Calculated properties

DFT (LDA) predicts that the (110) surface of NiAgAl2 (space group P4/mmm) (10.2 Å film) has a vacuum work function of 4.84 eV. DFT-PBEsol gives RbNaPb2As2 (space group P3m1) a mean atomic volume of 31.3 Å^3/atom. DFT-PBEsol gives O substituting for N (ON) (site 2 of 4) in Sc5GaN6 (space group Pmmm) (substituted fraction x = 1/24) a substitution energy of -3.12 eV. GAM predicts that S substituting for N (SN) in Zr5Al3N (space group P6_3/mcm) (substituted fraction x = 1/4) (remark: doubtful: it includes the strain energy of another functional's geometry) has a substitution energy of 0.06 eV. DFT-PBEsol predicts that the (100) surface of Cs3ReO4 (space group I-42m) (13.4 Å film) has a VBM depth below vacuum of 2.87 eV. DFT (r2SCAN) gives the Mn4RhCo3(100) surface (space group I4/mmm) (4.0 Å thick) a surface energy γ of 2.14 J/m2. PET-OMat-S+D3(BJ) (machine-learned potential) predicts that the KLi2AsBr6(10-10) surface (space group R-3) (7.7 Å thick) has a surface energy γ of 0.25 J/m2. hybrid DFT (HSE06) predicts that neutral antisite Au on the Mg sublattice (AuMg) (site 2 of 2) in Mg2Au (space group Pnma) (24-atom cell, Au-rich growth conditions) (remark: doubtful: it includes the strain energy of another functional's geometry) has an energy of formation of -0.90 eV. MS0 predicts that neutral antisite Si on the Ge sublattice (SiGe) (site 2 of 2) in Si4CGe3 (space group Pmm2) (32-atom supercell, referenced to the pure elements) (remark: doubtful: it includes the strain energy of another functional's geometry) has an energy of formation of -0.05 eV. DFT-PBEsol gives KLi2NiO2 (space group I4/mmm) a magnetic moment of 0.17 Bohr magnetons per atom. hybrid DFT (HSE06) gives the NbVMo2(110) surface (space group Fm-3m) (6.6 Å thick) a vacuum work function of 4.75 eV. PBEsol+DMFT predicts that a neutral Al vacancy in HfIrCoAl (space group F-43m) (32-atom cell) has a highest long-lived on-site d-electron moment in the paramagnetic (PM) phase of 0.593 μB and a largest instantaneous d-shell magnetic moment of 1.491 μB. DFT-PBEsol predicts that Al substituting for Pt (AlPt) (site 1 of 5) in Pt12InSn3 (space group P4/mmm) (substituted fraction x = 1/24) has a substitution energy of -0.74 eV. SOGGA predicts that Cu2SnP2 (space group P-3m1) has a DOS near E_F (about ±0.2 eV) of 0.427 states/eV per atom. DFT (r2SCAN) gives Ta substituting for Nb in NbW4Mo (space group Amm2) (1 in 6) a DOS near E_F (about ±0.4 eV) of 0.400 states/eV per atom. hybrid DFT (HSE06) predicts that the Au8CuIn2(001) surface (space group Immm) (17.7 Å thick) has a theoretical E_g of 0.00 eV.